{"formula": "S-substituted Mo Σ3(110) twist grain boundary (loose site)", "xc": "r2SCAN (on a learned potential's structure, mesh ang: 32)", "average segregation energy per defect [eV]": -0.98, "interfacial energy of the grain boundary [J m-2]": -0.0400}